Simulation summary

DFT (r2SCAN) predicts that hexagonal Laves phase TiFe2 has a reflectance at a wavelength of 450 nm of 51 %, a reflectance at a wavelength of 550 nm of 62 %, a reflectance at a wavelength of 633 nm of 63 % and a reflectance at a wavelength of 650 nm of 63 %.
DFT (r2SCAN) gives PtAsS (space group P2_13, cubic) a reflectance at a wavelength of 450 nm of 40 %, a reflectance at a wavelength of 550 nm of 37 %, a reflectance at a wavelength of 633 nm of 29 % and a reflectance at a wavelength of 650 nm of 29 %.
DFT (r2SCAN) gives Ti4Ir7Si6 (space group Im-3m) a reflectance at a wavelength of 450 nm of 51 %, a reflectance at a wavelength of 550 nm of 51 %, a reflectance at a wavelength of 633 nm of 55 % and a reflectance at a wavelength of 650 nm of 54 %.
DFT (r2SCAN) predicts that BaRhSn intermetallic (space group P2_1/c, monoclinic) has a reflectance at a wavelength of 450 nm of 42 %, a reflectance at a wavelength of 550 nm of 45 %, a reflectance at a wavelength of 633 nm of 47 % and a reflectance at a wavelength of 650 nm of 48 %.